Calculated properties

r2SCAN, at 0 K, by one route predicts that Zr3SiO8 [I-42m] has a spontaneous polarization of 0 μC/cm².
r2SCAN, at 0 K, by one route predicts that BiScO4 [P2/c] has a spontaneous polarization of 0 μC/cm².
r2SCAN, at 0 K, by one route gives kyawthuite (bismuth antimonate) [C2/c] a spontaneous polarization of 0 μC/cm².
r2SCAN, at 0 K, by one route gives LaBiO3 [R3c] a spontaneous polarization of 20.8 μC/cm².
r2SCAN, at 0 K, by one route predicts that BaBi2O4 [C2/m] has a spontaneous polarization of 0 μC/cm².